zircon-type HfSiO₄, titanium-for-hafnium substitution (Ti_Hf), total magnetization (μB): 1 for q = -1, 2 for q = -2 / r²SCAN (remark: from an extrapolated curve; such values missed their lab check) / relaxation energy in charge state -2, from the equilibrium geometry of charge state -1: 0.90 eV / S_HR in charge state -2, from the geometry of charge state -1: 21
[Co(C₇H₃NO₄)(H₂O)₃](aq), distorted octahedral, quartet, ligand bound by 2 carboxyl O and 1 ring N; ligand, in any protonation state: dipicolinate / B3LYP-D4/C-PCM with no outer waters / O–H distance for the bond involving the most positive hydrogen atom: 0.971 Å / ZPE correction: 443.5 kJ/mol / ligancy of Co: 6
GaN, scandium–zinc complex (Sc_Ga–Zn_Ga), charge 0, spin 1/2, about Cs symmetry, nucleus: Ga with 4 N at 1.93 to 1.96 Å, 1.95 Å from the atom with the most spin, mean of 2 alike / r²SCAN on HSE06 geometries (remark: the isotropic part lacks core polarization; in a test radical the isotropic part was over 25% off the all-electron value) / isotropic hyperfine parameter a(⁶⁹Ga): -74.0 MHz / ⁶⁹Ga anisotropic hyperfine parameter b (A∥ = a + 2b): 1.71 MHz
gas-phase protolysis Ru(CH3)Cp(CO)2 + HBr → RuCpBr(CO)2 + CH4 / PBE0-D3(BJ)//ωB97X-D3(BJ) (remark: the same calculation in ωB97M-V missed its lab check on activation energies) / relative enthalpy ΔH of the singlet TS in step 1 of 2 at 298 K (separated reactants as zero): 61.0 kJ/mol
*CCCH₂O → *CH₂CC + *O over Ir(100) / rev-vdW-DF2 (remark: this method missed its lab check) / activation energy from the adsorbed reactant: 0.79 eV
anatase TiO₂ (I4₁/amd, tetragonal), magnesium-for-titanium substitution (Mg_Ti), total magnetization (μB): 1 for q = -1, 0 for q = -2 / HSE06 (remark: one charge is never the lowest (negative U); from an extrapolated curve; such values missed their lab check) / relaxation energy in charge state -1, from the equilibrium geometry of charge state -2: 1.26 eV / S_HR in charge state -1, from the geometry of charge state -2: 29
amorphous indium zinc oxide with an atomic In:Zn ratio of 1:2, O atom (bonded to 2 In and 2 Zn; 3.33 Å from the defect) at interstitial H (charge -1; as H on metal; nearest metals Zn at 1.6 Å, Zn at 1.9 Å, In at 2.2 Å, Zn at 3.0 Å and In at 3.4 Å) / LAK on r²SCAN geometries (remark: such values missed their lab check; a learned potential made the glass; usually not the lowest form at this charge) / ¹⁷O C_Q: 2.41 MHz
amorphous In-Ga-Zn oxide (In:Ga:Zn = 5:1:3), O atom (bonded to 2 In and 2 Zn; 3.81 Å from the defect) at an O vacancy holding one H (charge +1; as H on metal; the missing O was bonded to 2 In and 2 Zn; nearest metals In at 1.9 Å, Zn at 2.0 Å, Zn at 2.4 Å, In at 2.6 Å and Ga at 3.5 Å) / r²SCAN (remark: not checked against measurements; a learned potential made the glass; without the cell's charged background, about 0.2 eV higher per unit of positive charge; with the core hole its sign may differ) / initial-state chemical shift of the O 1s binding energy from its mean in the defect-free film: -0.40 eV / initial-state ΔBE(O 1s) vs. the same atom without the defect: -0.13 eV
first transition state in the aqueous cleavage of the Si-N bond of Si(OSiH3)(NH2)2-NHSiH3 (a cluster model of silicon oxynitride) by H3PO4 with H3O⁺, 3 further explicit waters, etchant at 1 mol/L, its parts already together, associative path; at this point: Si-O forms / B3LYP-D4/C-PCM / interatomic distance r(Si-N) for the bond to the departing group: 1.672 Å / imaginary frequency magnitude: 34 1/cm / bond-forming Si–O distance: 2.615 Å / ∠(forming bond, bond to LG): 77 deg
gas-phase silylation reaction Sn(N(CH₃)₂)4 + Si₂H₆ → Sn(N(CH₃)₂)3(SiH₃) + SiH₃N(CH₃)₂ / PBE0-D3(BJ)//ωB97X-D3(BJ) (remark: not checked against measurements) / reaction enthalpy ΔH_r (298 K): -67.4 kJ/mol
F-terminated Ge(100)-(2×1), one F per dimer atom, etch step (*Ge)2(*GeF)GeF + Br(g) → (*Ge)2GeBrF + *GeF• (Br• breaking the Ge-Ge dimer bond), 1.28 nm² supercell / rev-vdW-DF2//r²SCAN+rVV10 (remark: not checked against measurements; without the halogen atom's spin-orbit coupling) / ΔE from the separated reactants to the product: -2.12 eV
monoclinic HfO2 (P21/c), La on Hf's site next to Nb on Hf's site, charge -1, spin 1/2, about C1 symmetry, nucleus: Hf with 7 O at 2.05 to 2.23 Å, 3.38 Å from the atom with the most spin / HSE06 / atomic spin population (Voronoi partitioning): 0.005 electrons / d-orbital spin population in the atom's PAW sphere: 0.005 electrons